DFT results

DFT-r2SCAN predicts that LaIn3 (space group I4/mmm) has a colour CIELAB (L*) of 88, a colour CIELAB (a*) of -3, a colour CIELAB (b*) of 5 and a colour CIELAB (C*) of 6.
DFT-r2SCAN predicts that Y3MgZn2 (space group P4/mmm) has a colour CIELAB (L*) of 78, a colour CIELAB (a*) of -1, a colour CIELAB (b*) of 4 and a colour CIELAB (C*) of 4.
DFT-r2SCAN predicts that AgAu (space group Pmmn) has a colour CIELAB (L*) of 91, a colour CIELAB (a*) of 0.00, a colour CIELAB (b*) of 26 and a colour CIELAB (C*) of 26.
DFT-r2SCAN gives Pd5SnSi (space group P4/mmm) a colour CIELAB (L*) of 82, a colour CIELAB (a*) of -1, a colour CIELAB (b*) of 3 and a colour CIELAB (C*) of 4.
DFT-r2SCAN gives La3Co2In3 (space group C2/m) a colour CIELAB (L*) of 78, a colour CIELAB (a*) of 1, a colour CIELAB (b*) of 1 and a colour CIELAB (C*) of 1.
DFT-r2SCAN gives La3Mg7Cu4 (space group C2/m) a colour CIELAB (L*) of 85, a colour CIELAB (a*) of -2, a colour CIELAB (b*) of 6 and a colour CIELAB (C*) of 7.
DFT-r2SCAN gives La3MgAg4 (space group P4/mmm) a colour CIELAB (L*) of 82, a colour CIELAB (a*) of 0.00, a colour CIELAB (b*) of 7 and a colour CIELAB (C*) of 7.
DFT-r2SCAN predicts that Ni3Ir2B2 (space group C2/m) has a colour CIELAB (L*) of 79, a colour CIELAB (a*) of 2, a colour CIELAB (b*) of 7 and a colour CIELAB (C*) of 7.